{"formula": "orthorhombic TaNiGe", "sg": "Pnma", "case": "r²SCAN meta-GGA geometry, axes labelled c, a, b from longest to shortest", "xc": "HSE06", "resistivity–mean free path product for transport along a, constant-λ approximation [×10⁻¹⁶ Ω m²]": 14.3, "product of bulk resistivity and electron mean free path for current along b, with constant mean free path [×10⁻¹⁶ Ω m²]": 23.2, "ρ₀λ product along c (constant mean free path approximation) [×10⁻¹⁶ Ω m²]": 26.4, "ρ×λ figure of merit (constant mean free path, from the isotropic average of the conductivity tensor) [×10⁻¹⁶ Ω m²]": 19.9}
{"formula": "a-Al2O3 slab with 7.2 surface OH per nm²", "case": "reaction C3H7O* + H2 → iPrOH + H* at a full inhibitor layer of isopropanol (bound by iPrOH + OH* → C3H7O* + H2O; 3.6 per nm²), 10 Pa gas pressure, 1.11 nm² cell", "xc": "transition-state theory on r²SCAN+rVV10", "remark": "this method missed its lab check on layers' densities and losses; one patch of a glass that a learned potential made; the slab has a lower form", "log10 k_des (k_des in s⁻¹) for the gaseous product at 250 °C": 9.8, "log10 of the reactive sticking coefficient at 250 °C": -21.0}
{"formula": "O on N's site in a stack of amorphous HfO2 and amorphous SiO2 between TiN(001) electrodes with 1.7 more O per nm²", "case": "4.2 Å inside the electrode from interface 1 (with the amorphous HfO2), at a site bonded to 6 Ti, 8.6×10¹³ per cm²", "xc": "r2SCAN", "remark": "one site in one model; only its sign was checked against measurements", "Δφ_bn (positive if EWF rises) [eV]": 0.00}
{"formula": "Cl on the Se sublattice in 2D Janus MoSSe (2H, free-standing monolayer)", "xc": "HSE06", "remark": "a further charge may be stable", "stable defect charge q (E_F = midgap) [e]": 1, "upper end of the range of stable charges [e]": 1, "minimum stable defect charge q_min [e]": 0.00}
{"formula": "magnesium oxide (MgO)", "case": "N dopant on an O site, charge 0, 1 unpaired e⁻, defect conc. 1E20/cm³", "xc": "r²SCAN + T-matrix and Boltzmann transport", "remark": "this method missed its lab check; leaves out scattering by the defect's spin or reorientation; the change in the bonds probably reaches beyond the atoms calculated", "mode-averaged phonon-defect scattering rate at 2 THz with only the interatomic force constants (IFCs) perturbed [ns⁻¹]": 0.62, "mode-averaged phonon-defect scattering rate at 3 THz with only the interatomic force constants (IFCs) perturbed [ns⁻¹]": 3.7, "mode-averaged phonon-defect scattering rate at 4 THz with only the interatomic force constants (IFCs) perturbed [ns⁻¹]": 15, "mode-averaged phonon-defect scattering rate at 6 THz with only the interatomic force constants (IFCs) perturbed [ns⁻¹]": 78, "mode-averaged phonon-defect scattering rate at 8 THz with only the interatomic force constants (IFCs) perturbed [ns⁻¹]": 60, "mode-averaged phonon-defect scattering rate at 12 THz with only the interatomic force constants (IFCs) perturbed [ns⁻¹]": 75}
{"formula": "3C-silicon carbide", "case": "Pt dopant on a C site, +1 charge state with 1 unpaired e⁻, excluding scattering by free carriers", "xc": "r²SCAN + T-matrix and Boltzmann transport", "remark": "this method missed its lab check on dopants that give free carriers; the defect's scattering is probably a little low; leaves out scattering by the defect's spin or reorientation; rough, as it's largely extrapolated to long waves", "κ_lat(300 K) at a defect concentration of 1×10²¹ cm⁻³ [W m⁻¹ K⁻¹]": 39.1}
{"formula": "gallium arsenide (GaAs)", "case": "Sb dopant on a Ga site, using elemental reference phases for the atomic chemical potentials", "xc": "HSE06", "remark": "not checked against measurements", "E_form (E_F at midgap) [eV]": 2.46, "q minimizing the formation energy E_f(q) at E_F = E_g/2 above the VBM [e]": 2, "formation energy E_f of the defect with charge +2 for a Fermi level at the top of the valence band [eV]": 1.10, "formation energy E_f of the defect with charge +1 for a Fermi level at the top of the valence band [eV]": 1.88, "formation energy E_f of the defect with charge 0 for a Fermi level at the top of the valence band [eV]": 3.00}
{"formula": "Si(001)-(2×1):H with one Sn atom immediately below the reaction site, which is itself not part of the H coverage", "case": "reaction Cl* + H* → HCl(g) (recombinative desorption) at neighbouring atoms of two dimers in one row (Si-Cl and Si-H), surface supercell of 2.36 nm²", "xc": "RPBE//r²SCAN+rVV10", "remark": "r2SCAN+rVV10 missed its lab check on barriers; a lower path may exist", "reaction barrier [eV]": 2.72, "reverse barrier height with respect to the products in their adsorbed state [eV]": -0.05, "ΔE‡_overall, largest rise from any state to a subsequent one, desorption step included [eV]": 2.78}
{"formula": "B-for-Al substitution at the (11-20) 180° domain wall of wurtzite-structure AlN", "case": "armchair inversion domain boundary, defect charge state 0, one defect per 107 Å² of wall area, wall kept planar as it moves", "xc": "LDA on r²SCAN+rVV10 geometries", "remark": "not checked against measurements", "E_a for the wall step through the defect, easier direction [eV]": 1.932, "energy barrier for the DW to step through the point defect, hard direction of motion [eV]": 1.932, "overall activation energy for the domain wall to cross the defect, easier direction [eV]": 2.137, "maximum cumulative energy rise as the domain wall passes the defect, harder direction [eV]": 2.137, "barrier to domain-wall motion in the defect-free reference, same wall area [eV]": 1.946}
{"formula": "orthorhombic Sc3Ni4Si4", "sg": "Immm", "case": "r²SCAN geometry, a < b < c setting", "xc": "PBEsol + Boltzmann transport with a constant relaxation time", "remark": "the same calculation in r2SCAN missed its lab check on Hall coefficients for a constant mean free path; a component's sign depends on the scattering that is assumed", "ordinary low-field Hall coefficient R_H for B ∥ a at 295 K (negative for electrons) [×10⁻¹⁰ m³/C]": 5.86, "ordinary low-field Hall coefficient R_H for B ∥ b at 295 K (negative for electrons) [×10⁻¹⁰ m³/C]": 3.75, "low-field ordinary Hall coefficient R_H at 295 K for B ∥ c [×10⁻¹⁰ m³/C]": 0.151, "ordinary Hall coefficient R_0 in the weak-field limit at 295 K, averaged over directions (negative for electron-like carriers) [×10⁻¹⁰ m³/C]": 3.25}
{"formula": "gas-phase reaction Ag(iPr-amd) + H2O → Ag(OH) + HiPr-amd", "case": "iPr-amd: N,N'-diisopropylacetamidinato", "xc": "PBE0-D3(BJ)", "remark": "not checked against measurements; the saddle lies below the separated products; the reactants first form a complex; the barrier from the reactants' complex may be much higher", "single-step enthalpy of the transition state relative to separated reactants at 298 K [kJ mol⁻¹]": -65.7, "ΔS‡ (298 K, 1 bar), one step, relative to separated reactants [J/(mol K)]": -164}
{"formula": "pristine Cu(111)", "case": "(cyclopentadienyl)tris(dimethylamido)hafnium adsorbed on a full inhibitor layer of 1,2,4-triazole (bound by triazole → C2H2N3* + ½ H2; 5.4 per nm²), less one molecule per cell,, supercell area of 1.48 nm²", "xc": "r²SCAN+rVV10", "remark": "not checked against measurements; the inhibitors move aside, over an unknown barrier", "adsorption energy of the intact molecule, negative when bound [eV]": -1.25}
{"formula": "product complex of the gas-phase oxygen transfer Ir(EtCp) + N2O → IrO(EtCp) + N2", "case": "spin multiplicity 3", "xc": "PW6B95-D3(BJ)//ωB97X-D3(BJ)", "remark": "not checked against measurements; strong spin-orbit coupling is left out", "ΔH(298 K) relative to separated reactants [kJ mol⁻¹]": -354.5}
{"formula": "H-terminated Si(111) (one H per surface Si atom)", "case": "ordered monolayer of the alkyne C12H5F17 (Si-H* + R-C≡CH → Si-CH=CHR*, R = 1H,1H,2H,2H-perfluorodecyl), 2-molecule cell, 2.23 molecules/nm²", "xc": "rev-vdW-DF2", "remark": "this kind of calculation missed its lab check; such tilts were far too large", "mean polar angle of the tail axes w.r.t. the surface normal [deg]": 53.5}
{"formula": "Ru(chd)(CO)3 adsorbed on Ru/Si-terminated CsCl-type RuSi(110)", "case": "chd: 1,3-cyclohexadiene", "xc": "rev-vdW-DF2", "max. Ru-C bond length (adsorbate) [Å]": 2.24, "length of the longest C-C bond within the adsorbed species [Å]": 1.53, "carbon–oxygen bond length in the adsorbate [Å]": 1.15}
{"formula": "gas-phase dissociation (CH2SiH2)2 → C2H7Si2 (SMILES [CH]1[SiH2]C[SiH2]1) + H", "case": "parent molecule: 1,3-disilacyclobutane", "xc": "ωB97M-V//ωB97X-D3(BJ)", "remark": "not checked against measurements", "bond dissociation energy (BDE) at 0 K [eV]": 4.19}
{"formula": "clean monoclinic HfO2(-111)", "case": "ordered monolayer of the carboxylic acid C13H10O2 (R-COOH → RCOO* + H*, R = biphenyl-4-yl, H* on a surface anion), 1-molecule cell, 2.29 molecules/nm²", "xc": "optB88-vdW on rev-vdW-DF2 geometries", "remark": "this kind of calculation missed its lab check; such changes were mostly too negative", "WF shift vs. uncoated substrate (flat-band vacuum-level step) [eV]": -1.56}
{"formula": "polar orthorhombic zirconia", "case": "Ga dopant on a Zr site", "xc": "r2SCAN", "Bader charge on Ga for defect charge state q = +1 [e]": 2.02, "Bader charge on Ga for defect charge state q = -1 [e]": 2.01}
{"formula": "pristine Ru(0001)", "case": "reaction HfCp(NMe2)3 → Hf(C5H5)(NMe2)2* + NMe2* (HfCp(NMe2)3 = (cyclopentadienyl)tris(dimethylamido)hafnium) at a full inhibitor layer of methanesulfonic acid (bound by MeSO3H → CH3SO3* + ½ H2; 5.7 per nm²), 10 Pa gas pressure, 1.57 nm² cell", "xc": "transition-state theory on rev-vdW-DF2//r²SCAN+rVV10", "remark": "not checked against measurements; a structure isn't fully relaxed; an inhibitor lifts off the surface, over an unknown barrier; from a constrained structure, not a true saddle; includes a rearrangement of the surface; its electronic state is in doubt; the final products' energy is unknown; the inhibitors move aside, over an unknown barrier; with estimated vibrations", "log10 of the site-normalized net reaction rate in s⁻¹ at 150 °C, with competing channels neglected": -50.5, "log10 of the site-normalized net reaction rate in s⁻¹ at 250 °C, with competing channels neglected": -42.2, "log10 of the site-normalized net reaction rate in s⁻¹ at 350 °C, with competing channels neglected": -36.5}
{"formula": "gaseous RuH2Cl⁺", "case": "quintet, rearranged, cation of: chlorodihydridoruthenium", "xc": "ωB97X-D3(BJ)", "remark": "a ground state's spin is unsure", "harmonic wavenumber of normal mode 1 of 6 in order of increasing frequency [cm^-1]": 61, "harmonic wavenumber of normal mode 2 of 6 in order of increasing frequency [cm^-1]": 199, "harmonic wavenumber of normal mode 3 of 6 in order of increasing frequency [cm^-1]": 466, "harmonic wavenumber of normal mode 4 of 6 in order of increasing frequency [cm^-1]": 609, "harmonic wavenumber of normal mode 5 of 6 in order of increasing frequency [cm^-1]": 987, "harmonic wavenumber of normal mode 6 of 6 in order of increasing frequency [cm^-1]": 3953}
{"formula": "the aqueous cleavage of the Si-Ge bond of Si(GeH3)F2-GeH3 (a cluster model of SiGe) by HF", "case": "3 further explicit waters, etchant at 1 mol/L, associative path", "xc": "ωB97M-V/C-PCM//B3LYP-D4", "remark": "this method missed its lab check", "complexation free energy at 25 °C (reactant complex minus separated reactants) [kJ mol⁻¹]": 25.9, "G_rel of the Si–F bond-forming, H-transfer transition state TS1 (25 °C, zero at separated reactants) [kJ mol⁻¹]": 35.7, "G_rel of the 1st intermediate (adduct, T = 25 °C, referenced to separated reactants) [kJ mol⁻¹]": 28.4, "free energy of the second transition state (Si–Ge bond breaking) relative to the isolated reactants at 25 °C [kJ mol⁻¹]": 76.2, "ΔG of the second intermediate vs. separated reactants (bond broken, new group bound to the center, 25 °C) [kJ mol⁻¹]": 67.8, "relative Gibbs energy of the post-reaction complex (25 °C, separated reactants as zero) [kJ mol⁻¹]": -64.7}
{"formula": "rutile TiO2 with 1 Mg for Ti and 2 Ta for Ti in 16 formula units", "case": "lowest arrangement found, stress-free, space group Cm, the ideal rutile cell's axes a ≤ b, single domain at 0 K and fixed strain", "xc": "PBEsol", "remark": "the same calculation in r2SCAN+rVV10 missed its lab check; the rutile cell can't hold a distortion that may lower it; functionals disagree on how polar it is; the cell is polar, so this may be a frozen ferroelectric's response; undoped rutile TiO2 comes out much too soft", "orientationally averaged static dielectric constant": 201, "ε_s along a": 182, "b-axis static dielectric constant": 182, "static dielectric constant along c": 238}
{"formula": "reaction of [Sn(OH)6]²⁻ with H3PO4 in water to give [Sn(HPO4)(OH)4(H2O)]²⁻ and H2O", "case": "ligand, in any protonation state: phosphate", "xc": "DLPNO-CCSD(T)/CBS//B3LYP-D4 plus ωB97M-V/SMD solvation with no outer waters", "remark": "not checked against measurements, and ωB97M-V/SMD's mean absolute error on binding constants is 8.1 log units", "log_10 K (25 °C)": 17.6}
{"formula": "gas-phase reaction EtCpH → EtCp + H", "case": "EtCpH: 1-ethylcyclopentadiene", "xc": "a collision-limit estimate on ωB97M(2)//PBE0-D3(BJ) with Lindemann falloff", "remark": "not checked against measurements", "log10 of the upper limit to the rate constant in s⁻¹ at 300 °C in 100 Pa of N2": -14.0}